{"formula": "monoclinic MoO2(10-1)/SrCuAs(10-10) stack", "xc": "r2SCAN+rVV10", "remark": "this method failed a lab check: work of separation", "work of separation per unit area [J/m^2]": 1.40}
{"formula": "NiTe2(0001)/Bi(0001) stack", "xc": "r2SCAN+rVV10", "work of separation per unit area [J/m^2]": 0.47, "shortest film–substrate distance [Å]": 3.19, "contact potential difference Φ(NiTe2) − Φ(Bi) [eV]": 0.58}
{"formula": "TiSi(010)/Si(110) interface with Sb substituted for Si", "case": "at a coverage of 0.8 × 10¹⁴ atoms cm⁻²", "xc": "r2SCAN", "remark": "an idealized interface; this method failed its lab check", "electron barrier change due to interface doping, ΦBn(doped) − ΦBn(clean) [eV]": 0.00}
{"formula": "As in place of Si at the interface of Sc3Si5(11-20) on Si(001)", "case": "1.12×10¹⁴ per cm²", "xc": "HSE06", "remark": "an idealized interface; the same calculation in r2SCAN failed its lab check", "interface segregation energy E_seg with respect to bulk Si [eV]": -1.40, "segregation energy E_seg from the Sc3Si5 interior [eV]": -0.37, "partition energy in Sc3Si5 relative to Si [eV]": -1.02, "electron barrier change due to interface doping, ΦBn(doped) − ΦBn(clean) [eV]": 0.07}
{"formula": "Ir(100)/CaSe(100) stack", "xc": "r2SCAN+rVV10 with HSE06 band edges", "remark": "this method failed a lab check: a barrier's change between two metals on one substrate", "Schottky barrier height for electrons [eV]": 0.90, "Schottky barrier height for holes [eV]": 1.95}
{"formula": "ErSi/Si(110) metal-semiconductor junction, with Se segregated at the interface", "xc": "r2SCAN", "energy per unit interface area [J/m^2]": 0.64}
{"formula": "VB2/ZnO(10-10) metal-semiconductor junction", "xc": "r2SCAN with HSE06 band edges", "remark": "this method failed its lab check", "Schottky barrier height for electrons [eV]": -0.29, "Schottky barrier height for holes [eV]": 2.79}
{"formula": "Ta3Au on InGaP2(110)", "xc": "r2SCAN", "energy per unit interface area [J/m^2]": 0.60}